Computed values

Q: What does PBEsol give for AuPdSb<sub>2</sub> (P-3m1) (at 2 GPa)?
A: The electronic density of states near the Fermi level (within about 0.2 eV) is 0.411 states/eV per atom, the average band velocity magnitude at E<sub>F</sub> is 7.667 10⁵ m/s, the Voigt–Reuss–Hill shear modulus is 22.05 GPa, the VRH Young's modulus is 62.28 GPa, the elastic stiffness c11 is 143.3 GPa and the elastic stiffness c12 is 119.8 GPa.

Q: What does MACE-MPA-0 (machine-learned potential) give for MoAsF6 (R-3)?
A: The V/N is 16 A^3/atom.

Q: What does r²SCAN give for Nb<sub>2</sub>La<sub>2</sub>PbO<sub>9</sub> (I4/mmm)?
A: The effective mass of electrons is 0.47 m₀.

Q: What does r²SCAN give for Cu<sub>5</sub>Si (Amm2)?
A: The electronic density of states near the Fermi level (within about 0.2 eV) is 0.250 states/eV per atom.

Task: estimate the BEEF-vdW result for Cs2IrCl4IBr (I4mm).
Answer: electronic density of states near the Fermi level (within about 0.2 eV) 0.806 states/eV per atom, DOS spin polarization near E<sub>F</sub> -76.15 % and maximum local spin moment 0.559 μ_B

Task: estimate the GFN1-xTB (tight binding) result for Al<sub>4</sub>InAs<sub>4</sub>Sb (R3m) (+1% biaxial strain in the (0001) plane, other dimensions held).
Answer: strain energy E<sub>s</sub> 1.975 meV atom⁻¹ and mean in-plane normal stress in the tension-positive convention 1.355 GPa

Q: What does r²SCAN give for Ga<sub>2</sub>Ni (P4/mmm)?
A: The density ρ is 7.348 g/cm^3, the mean NN distance is 2.445 angstrom, the lattice parameter a is 4.098 angstrom, the cell length c is 2.666 angstrom and the average of the 10 shortest interatomic distances from the Ni site is 2.489 angstrom.

Task: estimate the SevenNet-0 (machine-learned potential) result for Al<sub>2</sub>FeHf<sub>4</sub>O (P-3m1).
Answer: Voigt–Reuss–Hill shear modulus 27.59 GPa, VRH Young's modulus 77.33 GPa, elastic stiffness c11 169.6 GPa, elastic stiffness c12 135.0 GPa, elastic stiffness c13 97.20 GPa and elastic stiffness c33 181.0 GPa

Q: What does optPBE-vdW give for CrV<sub>2</sub>N (P6<sub>3</sub>/mmc) (on the lattice of Ti2CrN)?
A: The net magnetic moment μ is 0.5 μB/atom.

Q: What does GLLB-SC give for Ca3MgZn2N2As2 (Pm)?
A: The effective mass of electrons is 0.17 m₀.

Q: What does BEEF-vdW give for Ga<sub>7</sub>PAs<sub>4</sub>Sb<sub>2</sub> (R3m)?
A: The V/N is 25 A^3/atom.

Task: estimate the PBEsol result for Pd<sub>12</sub>Pt<sub>3</sub>Fe (P4/mmm).
Answer: lattice parameter a 3.866 angstrom, cell length c 15.49 angstrom, density ρ 13.76 g/cm^3, mean NN distance 2.713 angstrom, d<sub>min</sub>(Pd–first shell) 2.679 angstrom and maximum distance from Pd to its first-shell neighbors 2.781 angstrom

Q: What does MACE-MPA-0 (machine-learned potential) give for AlInCoRh (F-43m)?
A: The speed of sound (longitudinal, polycrystalline) is 5.260 km/s, the v<sub>t</sub> (polycrystal) is 2.669 km/s and the Debye temperature Θ<sub>D</sub> from the average sound velocity is 364.4 K.

Q: What does PBEsol give for AuAgCl6 (P312) (at 0.5 GPa)?
A: The V/N is 22 A^3/atom.

Q: What does r²SCAN give for Cu<sub>3</sub>Ni<sub>2</sub> (Immm)?
A: The calculated energy gap is 0.0 eV.

Task: estimate the PET-OMat-S (machine-learned potential) result for GaMo<sub>3</sub>C<sub>2</sub> (P6<sub>3</sub>/mmc).
Answer: Voigt–Reuss–Hill shear modulus 100.7 GPa, VRH Young's modulus 258.8 GPa, elastic stiffness c11 314.0 GPa, elastic stiffness c12 112.0 GPa, elastic stiffness c13 162.6 GPa and elastic stiffness c33 304.0 GPa